DFT results

Within PBEsol, the solute Bi on the (111) surface of Cu (Fm-3m) (unreconstructed, with the B step (close-packed, with a triangular microfacet), on the vicinal (332) surface with terraces 11.7 Å wide, one Bi per 7.6 Å of step, with Bi in place of a top-layer Cu atom at the step's foot) is found to have a z − z(unrelaxed step edge) of -1.43 Å, an in-plane offset Δx from the unrelaxed step edge in the step-down direction of 1.04 Å and a nearest Bi–Cu separation of 2.56 Å.

Within PBEsol, adsorbed atomic O on the (110) surface of RuAl (Pm-3m, No. 221) (unreconstructed, with the step along [1-11], on the vicinal (5 4 -1) surface with terraces 10.9 Å wide, one O per 10.3 Å of step, with O at the step, bonded to 1 Al of the step's foot, 1 Ru of the terrace, 1 Ru of the step's foot and 1 Ru of the step's edge) is found to have a z − z(unrelaxed step edge) of -0.88 Å, an in-plane offset Δx from the unrelaxed step edge in the step-down direction of 1.96 Å and a nearest O–Al separation of 1.87 Å.